{"compound": "F adatom on Ir(111) precovered with 5.8 O atoms per nm²", "system": "supercell area of 1.03 nm²", "method": "rev-vdW-DF2", "d_min(F–Ir), adsorbate F to surface Ir [angstrom]": 1.95}